Q: What does DFT-r2SCAN give for AgHg2AlSe4 [I-42m]?
A: The unit cell dimension a is 6.093 Å, the unit-cell parameter c is 11.64 Å, the theoretical density is 6.547 g/cc and the mean nearest-neighbour (NN) spacing is 2.504 Å.

Q: What does MACE-MPA-0 (machine-learned potential) give for HfSi2 [P6222] (on the lattice of VSi2) (remark: without LO-TO splitting)?
A: The highest-frequency Γ mode without LO–TO splitting is 481 cm⁻¹.

Q: What does DFT-HSE06 give for K2CoF2Br2 [C2/m] (biaxially strained by +2% in the (001) plane)?
A: The longest center-to-vertex distance in the F coordination polyhedron is 1.928 Å and the lattice strain perpendicular to the (001) planes is -1.761 %.

Q: What does DFT-r2SCAN give for MgNaAgSnS4 [I-4] (remark: doubtful: the cell and its end members may not have kept one structure)?
A: The alloy formation enthalpy from the I-4 parent compounds MgAg2SnS4 and MgNa2SnS4 is 15.48 meV per atom.

Task: estimate the SevenNet-0 (machine-learned potential) result for Co5Al4Si [P4/mmm].
Answer: bulk modulus 199 GPa

Q: What does DFT-PBEsol give for NbNiSi [P6_3mc]?
A: The D(E) averaged from about 0.2 eV below to about 0.2 eV above E_F is 0.617 states/eV per atom, the G_Hill is 94.84 GPa, the modulus of elasticity (Hill average) is 245.9 GPa, the single-crystal elastic constant C11 is 336.2 GPa, the single-crystal elastic constant C12 is 137.0 GPa and the single-crystal elastic constant C13 is 149.3 GPa.

Task: estimate the DFT-r2SCAN result for BaSrPdAg [Amm2] (biaxially strained by +2% in the (001) plane).
Answer: longest center-to-vertex distance in the Sr coordination polyhedron 3.481 Å and lattice strain perpendicular to the (001) planes -1.926 %

Task: estimate the DFT-PBEsol result for ScPt2Al3 [P6/mmm].
Answer: minimum optical phonon frequency ω_min at the Γ point (imaginary modes negative) -62.50 cm⁻¹

Q: What does DFT-r2SCAN give for Ru2PtNi [Cmmm] (biaxially strained by +0.8% in the (100) plane)?
A: The e-ph coupling constant is 0.731 and the electronic MFP λ_e (T = 300 K) is 3.153 nm.

Q: What does DFT-PBEsol give for Sn2Ge5Si [P3m1] (remark: without LO-TO splitting)?
A: The highest-frequency Γ mode without LO–TO splitting is 372 cm⁻¹.

Task: estimate the PET-MAD-S 1.6 (machine-learned potential) result for Al3NP2 [P6_3mc] (remark: without LO-TO splitting).
Answer: highest-frequency Γ mode without LO–TO splitting 738 cm⁻¹

Task: estimate the DFT-PBEsol result for Si2Ge3C [Imm2].
Answer: volume 17.8 Å³/atom

Q: What does DFT-r2SCAN give for Sc2GaN3 [I4/mmm] (biaxially strained by -1% in the (001) plane)?
A: The volume is 10.7 Å³/atom.

Task: estimate the PET-OMAD-S+D3(BJ) (machine-learned potential) result for BeZn4S5 [I-4m2] (biaxially strained by -1.2% in the (001) plane) (remark: without LO-TO splitting).
Answer: highest-frequency Γ mode without LO–TO splitting 590 cm⁻¹

Q: What does MS-B86bl give for Y6AlGaC2 [Fm-3m]?
A: The formation energy is -0.53 eV/atom.

Q: What does HISS give for Y4Ru3Pd [P4/mmm]?
A: The computed bandgap is 0.00 eV.

Task: estimate the DFT-PBEsol result for YVOSe2 [C2/m] (at p = 5 GPa).
Answer: magnetic moment 0.39 μB/atom

Q: What does BLYP give for Hf4PtZn [Cmmm]?
A: The D(E) averaged from about 0.2 eV below to about 0.2 eV above E_F is 0.590 states/eV per atom.

Task: estimate the PET-OMAD-S (machine-learned potential) result for InAlPAs [Pmm2] (at the lattice parameters of InGaPAs) (remark: without LO-TO splitting).
Answer: highest-frequency Γ mode without LO–TO splitting 408 cm⁻¹

Q: What does DFT-r2SCAN give for Cu2PbSTeSe [P2_1] (remark: doubtful: two programs disagree under PBEsol)?
A: The unit-cell parameter c is 7.163 Å and the average Pb-site bond length (4 nearest neighbors) is 2.850 Å.

Q: What does DFT-r2SCAN give for Al5Bi2AsSb2 [R3m] (remark: without LO-TO splitting)?
A: The highest-frequency Γ mode without LO–TO splitting is 353 cm⁻¹.

Q: What does HSE06+D3(BJ) give for 2H-VSe2 [P63/mmc]?
A: The volume is 18.8 Å³/atom.

Task: estimate the DFT-r2SCAN result for Mg3Zn2S3Se2 [R3m].
Answer: volume 22.8 Å³/atom

Task: estimate the DFT-r2SCAN result for MgLaPd2Ga [I-4m2].
Answer: volume 20.4 Å³/atom